{"compound": "ordered Ga0.2Al0.8As", "space_group": "Cm", "system": "(010)-oriented surface, 6.0 Å film", "method": "GGA-PBEsol", "valence band maximum below the vacuum level [eV]": 5.31}
{"compound": "M-type LuTaO4", "space_group": "C2/c", "system": "(010)-oriented surface, 10.9 Å film", "method": "GGA-PBE", "valence band maximum below the vacuum level [eV]": 7.16}
{"compound": "ordered KCl0.6Br0.4", "space_group": "C2/m", "system": "(100)-oriented surface, 13.3 Å film", "method": "GGA-PBE", "valence band maximum below the vacuum level [eV]": 6.30}
{"compound": "BaSeO3", "space_group": "P21/m", "system": "(100)-oriented surface, 8.9 Å film", "method": "PBE0@PBE", "valence band maximum below the vacuum level [eV]": 6.37}
{"compound": "diamond-cubic Ge", "space_group": "Fd-3m", "system": "(001) surface, 17.1 Å film, hydrogen-capped", "method": "GGA-PBE", "valence band maximum below the vacuum level [eV]": 4.53}
{"compound": "WMoS4", "space_group": "Cm", "system": "sheet, 2 layers", "method": "GGA-PBE", "remark": "doubtful", "valence band maximum below the vacuum level [eV]": 5.37}
{"compound": "ScCl3", "space_group": "R-3", "system": "sheet, 2 layers", "method": "vdW-DF-C09", "valence band maximum below the vacuum level [eV]": 8.00}
{"compound": "tetragonal zircon BiVO4", "space_group": "I41/amd", "system": "(110)-oriented surface, 7.7 Å film", "method": "r2SCAN+rVV10", "valence band maximum below the vacuum level [eV]": 7.72}